Computed values

| formula | case | functional | remark | quadrupole coupling C_Q of ¹⁷O [MHz] |
|---|---|---|---|---|
| InGaZnO4 with an amorphous structure | O atom (bonded to 1 Ga and 2 Zn; 2.97 Å from the defect) at interstitial H (charge +1; as a hydroxyl; nearest metals Ga at 2.4 Å, In at 2.6 Å, Ga at 2.8 Å, Ga at 2.9 Å and Zn at 3.0 Å) | HSE06 on r2SCAN geometries | such values missed their lab check; a learned potential made the glass; includes a lasting rearrangement of the glass | 5.22 |